{"formula": "AlW3", "sg": "P2/m", "xc": "GGA-PBE", "mean distance between the aluminum site and the 8 closest atoms [Å]": 2.749}